Computed values

Crystal & Symmetry & Theory & net moment μ$_{net}$ of the free-standing layer [μB per formula unit] & Single-layer thickness (outermost atoms, center to center) [angstrom] & Repeat distance per layer in the bulk [angstrom] & Closest atomic contact between neighboring layers [angstrom] \\
\hline
MnGeSe$_4$ & P2/m & r2SCAN+rVV10 & 2.87 & 2.92 & 5.98 & 3.63 \\